1. La2N2S (No. 15): DFT-r2SCAN bulk modulus B 91 GPa
2. Ba3SnTe4 (No. 123): r²SCAN+rVV10 bulk modulus B 34 GPa
3. Hf2TaAlB8 (No. 191): DFT-r2SCAN bulk modulus B 245 GPa
4. LaAu5S4 (No. 2): DFT-r2SCAN bulk modulus B 32 GPa
5. IrAuSn2 (No. 164): DFT-r2SCAN bulk modulus B 123 GPa
6. monoclinic NiCo2Se4 (No. 12): DFT-r2SCAN bulk modulus B 81 GPa
7. ScHf3Co4 (Pmmm): DFT-r2SCAN bulk modulus B 142 GPa
8. Rh2VSi (No. 63): DFT-r2SCAN bulk modulus B 224 GPa
9. Cd3O2Cl2 (P21/c): DFT-r2SCAN bulk modulus B 75 GPa
10. Y2NbMnSi2 (P-4m2): DFT-r2SCAN bulk modulus B 94 GPa
11. Y6BS5 (No. 12): DFT-r2SCAN bulk modulus B 92 GPa
12. Y5Sb3S (P63/mcm): r²SCAN+rVV10 bulk modulus B 79 GPa